r2SCAN+SOC run on K3NbO8 (I-42m, tetragonal), holes (remark: The holes are so heavy that they may hop rather than move in bands, which the calculation assumes) finished: thermopower S with 1e+18 carriers/cm³ at 300 K = 736 μV K⁻¹, thermopower S with 1e+19 carriers/cm³ at 300 K = 538 μV K⁻¹, thermopower S with 1e+20 carriers/cm³ at 300 K = 341 μV K⁻¹, thermopower S with 1e+21 carriers/cm³ at 300 K = 150 μV K⁻¹
r2SCAN run on CuSO4 (Pnma), at 600 K finished: third- to second-order force ratio F_3/F_2 in percent at classical thermal displacements = 20, 100 × τ_4ph⁻¹/τ_total⁻¹ for heat-carrying modes = 32, wave-like tunneling share of κ_L in percent = 38
r2SCAN run on Ta7BiO19 (P-6c2, hexagonal) finished: percent change in lattice parameter a per 1% change in volume = 0.33, relative change in cell parameter c (%) for a relative volume change of 1% = 0.34
r2SCAN run on InAgF4 (C2/c, monoclinic) (remark: has imaginary modes; without LO-TO splitting) finished: highest Γ-point phonon frequency = 506 cm⁻¹